DFT results

crystal & system & method & remark & result \\
\hline
amorphous mixed oxide of indium, gallium and zinc in the atomic proportions 2:3:1 & hydroxyl's O at interstitial H (charge +1) & r2SCAN with half a core hole & such values missed their lab check; a learned potential made the glass; some sites aren't minima in HSE06; some sites include a lasting rearrangement of the glass & O K-edge XAS centroid shift versus the same atom in the defect-free cell, averaged over 6 sites with 3 In neighbours 1.45 eV; shift of the intensity-weighted mean energy of the oxygen K-edge absorption from the same atom's defect-free value, averaged across the 9 sites where the absorber is bound to 1 In and 1 Ga 1.36 eV; shift of the intensity-weighted mean energy of the oxygen K-edge absorption from the same atom's defect-free value, averaged across the 3 sites where the absorber is bound to 1 In and 2 Ga 1.54 eV; mean change in the first moment of the O K-edge absorption spectrum of each atom on introducing the defect, over the 4 O atoms bonded to 1 In, 1 Ga and 1 Zn 1.22 eV \\
amorphous In-Ga-Zn oxide (In:Ga:Zn = 3:1:1) & hydroxyl's O at interstitial H (charge +1) & r2SCAN with half a core hole & such values missed their lab check; a learned potential made the glass; some sites aren't minima in HSE06; some sites include a lasting rearrangement of the glass & shift in the centre of gravity of the O K-edge absorption with respect to the same atom in the absence of the defect, mean across 32 sites 1.45 eV; O K-edge XANES centroid shift vs. the same atom without the defect (min of 32 sites) 1.09 eV; ΔE_centroid (O K-edge XAS, same atom with defect minus without, max over 32 sites) 2.04 eV; variability (1 SD) of the shift in the intensity-weighted mean energy of the O K-edge absorption across 32 sites 0.22 eV; shift of the intensity-weighted mean energy of the oxygen K-edge absorption from the same atom's defect-free value, averaged across the 5 sites where the absorber is bound to 2 In and 1 Zn 1.51 eV; O K-edge XAS centroid shift versus the same atom in the defect-free cell, averaged over 13 sites with 3 In neighbours 1.44 eV \\
reduced-density amorphous InGaZnO₄ (ρ = 5.24 g cm⁻³) & O atom (of those within 4 Å) whose 1s level changes most at an O vacancy (charge +2) & r2SCAN with half a core hole & such values missed their lab check; a learned potential made the glass; some sites aren't minima in HSE06; most sites include a lasting rearrangement of the glass & mean change in the first moment of the O K-edge absorption spectrum of each atom on introducing the defect, over the 3 O atoms bonded to 2 In, 1 Ga and 1 Zn -0.35 eV; shift of the intensity-weighted mean energy of the oxygen K-edge absorption from the same atom's defect-free value, averaged across the 4 sites where the absorber is bound to 2 In and 1 Zn -0.28 eV; shift of the intensity-weighted mean energy of the oxygen K-edge absorption from the same atom's defect-free value, averaged across the 3 sites where the absorber is bound to 2 In and 2 Zn -0.16 eV; mean change in the first moment of the O K-edge absorption spectrum of each atom on introducing the defect, over the 5 O atoms bonded to 1 In, 1 Ga and 1 Zn -0.23 eV \\
amorphous mixed oxide of indium, gallium and zinc in the atomic proportions 3:2:1 & O atom (of those within 4 Å) whose 1s level changes most at an O vacancy (charge +2) & LAK with a full core hole on r2SCAN geometries & such values missed their lab check; a learned potential made the glass; some sites aren't minima in HSE06; some sites include a lasting rearrangement of the glass & O K-edge XAS centroid shift versus the same atom in the defect-free cell, averaged over 3 sites with 3 In neighbours -0.11 eV; shift of the intensity-weighted mean energy of the oxygen K-edge absorption from the same atom's defect-free value, averaged across the 4 sites where the absorber is bound to 3 In and 1 Ga 0.14 eV; O K-edge XAS centroid shift versus the same atom in the defect-free cell, averaged over 3 sites with 4 In neighbours 0.06 eV; shift of the intensity-weighted mean energy of the oxygen K-edge absorption from the same atom's defect-free value, averaged across the 3 sites where the absorber is bound to 1 In and 2 Ga -0.26 eV; mean change in the first moment of the O K-edge absorption spectrum of each atom on introducing the defect, over the 5 O atoms bonded to 1 In, 1 Ga and 1 Zn -0.11 eV; mean change in the first moment of the O K-edge absorption spectrum of each atom on introducing the defect, over the 3 O atoms bonded to 1 In, 1 Ga and 2 Zn -0.25 eV \\